Computed values

## FeB-type TiSi (Pnma), (001) surface, 10.0 Å film
WC results
remark: doubtful: it includes the strain energy of another functional's geometry
surface energy: 2.64 J/m2

## TaNbTe8 (P422)
DFT-PBEsol results
atomic volume: 28.4 Å3/atom

## ordered Zr₀.₅Ti₀.₅O₂ (Pnc2, #30), neutral missing Zr atom, 24-atom simulation cell, with respect to the elemental phases
PET-OMat-S (machine-learned potential) results
E_f: 15.94 eV

## Ga2PAs (P3m1), neutral As vacancy, 36-atom cell
DFT-PBE results
remark: doubtful
total magnetization of the cell: 0.215 μB
maximum local spin moment: 0.030 μB

## Al5PAs4 (I-4m2)
DFT-PBEsol results
static ε_r: 11.4

## ZrSnS₂Se₂ (P3m1, #156)
HSE06@PBE results
theoretical widest band gap in the vicinity of the Fermi level: 1.254 eV
theoretical energy gap between occupied and unoccupied states: 1.254 eV

## Ti₂NbN₃ (titanium niobium nitride) (Immm, #71), (001)-oriented surface, film thickness 9.1 Å
DFT-r2SCAN results
remark: doubtful: it includes the strain energy of another functional's geometry
surface energy: 2.76 J/m2

## HfTaZr₂Ti₄Si₈ (Cm, #8)
DFT-PBEsol results
formation energy per atom: -0.85 eV/atom